Calculated properties

We ran DFT (r2SCAN) on UCo2Ge2 (space group I4/mmm) and found that its theoretical E_gap is 0.00 eV. In experiments on it, the band gap is 0 eV (LT, ThCr2Si2 type, a metal, no gap).
We ran r2SCAN+U on SrAcMnFeO6 (space group F-43m, cubic) and found that its magnetic moment per atom is 0.80 μ_B/atom.
When NaVAs (space group P4/nmm) is calculated with DFT (r2SCAN), the D_calc is 4.27 g/cc, the E_coh per atom is 3.45 eV atom⁻¹ and the density of states at the Fermi level is 0.019 per eV per atom.
We ran a test of r2SCAN+U+rVV10's magnetic order (no splitting calculated) on V3SeCl7 (space group P3m1) and found that its mean altermagnetic spin-splitting energy calculated with the HSE06 hybrid functional is 0.000 eV.
When Sc2InCl4F3 (space group P2/m, monoclinic) is calculated with r2SCAN+rVV10, the modulus of rigidity (G) is 15 GPa and the Young's modulus is 40 GPa.
We ran DFT (r2SCAN) on Mg2Ag3 (space group P2/m, monoclinic) and found that its volume per atom is 18.0 A^3/atom.
When Co3SnGeS2 (space group R-3m, rhombohedral) is calculated with DFT (r2SCAN), the largest local moment is 0.42 Bohr magnetons, the net magnetization is 0.12 T, the absolute DOS spin polarization at EF is 100 % and the energy of the lowest non-ferromagnetic order relative to the ferromagnetic state is 25 meV per magnetic atom.
We ran DFT (r2SCAN) on Sr3ZnTa2O9 (strontium zinc tantalate) (space group P-3m1, trigonal) and found that its E_form is -3.10 eV atom⁻¹.
We ran hybrid DFT (HSE06) on K2CaPdF6 (space group R-3, rhombohedral) and found that its largest local moment is 1.48 Bohr magnetons, its net magnetization is 0.00 T and its energy of the lowest non-ferromagnetic order relative to the ferromagnetic state is -2 meV per magnetic atom.
We ran DFT (r2SCAN) on ZrMn6Ge6 (space group P6/mmm) and found that its E_form is -0.28 eV atom⁻¹.
When ZrTi2S6 (space group P-31m) is calculated with optB86b-vdW, the magnetic moment per atom is 0.00 μ_B/atom.
We ran DFT (r2SCAN) on cubic Laves phase LuCo2 (space group Fd-3m, cubic) and found that its magnetic moment per atom is 0.74 μ_B/atom.